Computed values

r²SCAN+rVV10 run on MgO(111) (hydroxylated, bridging OH: 13.1 nm⁻²), O atom (in CH3O3S; bonded to S; accepting an H bond from O; one of 2 alike) of the adsorbed product of the step OH* + MeSO3H → O3SMe* + H2O, 1.09 nm⁻² coverage (remark: the product may have lower forms) finished: bond distance R(O–S) = 1.45 angstrom, acceptor···H separation in the H bond accepted from O–H = 1.88 angstrom, height h above the top non-H atom of the adsorbate-free slab = 2.2 angstrom
r²SCAN+rVV10 run on clean TiN(100) slab, O atom (bonded to S) of intact adsorbed MeSO3H, 0.86 nm⁻² coverage (remark: at best metastable, as a reacted form is lower) finished: bond distance R(O–S) = 1.43 angstrom, height h above the top non-H atom of the adsorbate-free slab = 4.3 angstrom
r²SCAN+rVV10 run on p(2×1)-O/Mo(110) (0.5 ML, threefold hollow), O atom (bonded to S, and to Mo of the surface) of intact adsorbed MeSO3H, 0.89 nm⁻² coverage (remark: at best metastable, as a reacted form is lower) finished: bond distance R(O–S) = 1.48 angstrom, O(adsorbate)-Mo(surface) bond distance = 2.23 angstrom, height h above the top non-H atom of the adsorbate-free slab = 1.1 angstrom
r²SCAN+rVV10 run on bare Cu(111), O atom (in OS; bonded to S, and to Cu of the surface) of reacted SOCl2 (split into OS (on Cu) and 2 × Cl (on Cu)), coverage 1.14 per nm² (remark: other products may be lower) finished: bond distance R(O–S) = 1.60 angstrom, O(adsorbate)-Cu(surface) bond distance = 1.94 angstrom, height h above the top non-H atom of the adsorbate-free slab = 2.0 angstrom